Simulation summary

LDA gives YFeF6 (space group C2/m) (remark: doubtful) a conduction-band effective mass of 5.09 mₑ. HSE06 predicts that a S substitutional on Te (4-fold site) in orthorhombic scandium telluride (Sc3Te4) (space group Pbam) (1 out of 16) has an energy of substitution of -0.93 eV. r2SCAN+rVV10 predicts that CuBr2 (space group C2/m) has an average DOS within approximately ±0.2 eV of the Fermi level of 0.681 states/eV per atom and an average v_F of 3.446 10⁵ m/s. HISS+SOC predicts that a (010) slab of monoclinic PbGe2F6 (space group C2/m) (10.4 Å thin film) has a theoretical smallest valence-to-conduction band gap at the same k-point of 4.805 eV. PBEsol predicts that CaPt2AlGe (space group P4/nmm) has an average DOS within approximately ±0.4 eV of the Fermi level of 0.522 states/eV per atom. r2SCAN+rVV10 gives cubic TiAl3 an average DOS within approximately ±0.2 eV of the Fermi level of 0.550 states/eV per atom and an average v_F of 5.436 10⁵ m/s. r2SCAN+rVV10 predicts that a neutral Zn-site vacancy in monoclinic SnZnSeTe (space group Cm) (periodic cell with 36 atoms) has a mean radial shift ⟨Δr⟩ of the defect's first neighbours (negative if inward) of 0.188 angstrom and a largest host-atom relaxation distance of 0.747 angstrom. r²SCAN predicts that tetragonal lanthanum copper palladium antimonide (LaCuPdSb2) (space group P4/nmm) has an average DOS within approximately ±0.4 eV of the Fermi level of 0.397 states/eV per atom.